Calculated properties

Mn on W's site in free-standing monolayer 2H-WS2 by rev-vdW-DF2 => most stable charge state for E_F at midgap 0.00 e
S substitutional at the Se site of freestanding single-layer 2H-WSe2 by dielectric-dependent range-separated hybrid r²SCAN => most stable charge state for E_F at midgap 0.00 e, sole thermodynamically stable charge 0.00 e
Se-adatom defect on free-standing monolayer PdSe2 in the pentagonal phase by HSE06 => most stable charge state for E_F at midgap 0.00 e, sole thermodynamically stable charge 0.00 e
free-standing 2H-MoS2 monolayer containing Fe_Mo beside V_S by rev-vdW-DF2 => most stable charge state for E_F at midgap 0.00 e
O substitutional at the Te site of freestanding single-layer 2H-WTe2 by r²SCAN+rVV10 => most stable charge state for E_F at midgap 0.00 e
Na adatom on a freestanding 1T-phase PtSe2 monolayer by dielectric-dependent range-separated hybrid r²SCAN (remark: a charge is only barely stable) => most stable charge state for E_F at midgap 1 e, highest thermodynamically stable charge state 1 e, lowest accessible stable charge state q -1 e
Al substitutional at the Mo site of freestanding single-layer 2H-MoSe2 by dielectric-dependent range-separated hybrid r²SCAN => most stable charge state for E_F at midgap 0.00 e, highest thermodynamically stable charge state 1 e, lowest accessible stable charge state q -2 e
an adatom of S on free-standing monolayer phosphorene by dielectric-dependent range-separated hybrid r²SCAN => most stable charge state for E_F at midgap 0.00 e, sole thermodynamically stable charge 0.00 e
Se adatom on free-standing monolayer h-BN by r²SCAN+rVV10 => most stable charge state for E_F at midgap 0.00 e
CH-on-Se defect in unsupported monolayer InSe by dielectric-dependent range-separated hybrid r²SCAN => most stable charge state for E_F at midgap -1 e, highest thermodynamically stable charge state 1 e, lowest accessible stable charge state q -1 e
Ta_Zr in free-standing monolayer 1T-ZrS2 by dielectric-dependent range-separated hybrid r²SCAN (remark: a charge is only barely stable) => most stable charge state for E_F at midgap 1 e, highest thermodynamically stable charge state 1 e, lowest accessible stable charge state q -2 e
Ni adatom on a freestanding 1T-phase HfSe2 monolayer by r²SCAN+rVV10 => most stable charge state for E_F at midgap 0.00 e